Simulation summary

Q: What does RPBE ΔSCF on r²SCAN+rVV10 geometries give for a surface Ni atom (bonded to 4 Si, and to 2 C of the adsorbate; 0.2 Å above the adsorbate-free surface's top heavy atom) beside intact adsorbed MgCp2 on bare NiSi (010) substrate (Pnma axes, b < a, c) (0.89 nm⁻² coverage) (remark: its lab check passed, but had no case like this; the thin slab distorts; the surface is metastable, as it has a lower form; partly dissociated, with a bond stretched by over 18%; at best metastable, as a reacted form is lower)?
A: The Ni 2p3/2 binding energy shift relative to the substrate peak is -0.67 eV.